First-principles data

r2SCAN+rVV10 with HSE06 band edges predicts that a substitutional lithium impurity at the zinc site in MgSe₂Zn (Pna2₁, no. 33) (in the growth limit that most favours this defect) (remark: further charges may be stable) has a defect formation energy with E_F halfway between the VBM and CBM of 0.04 eV.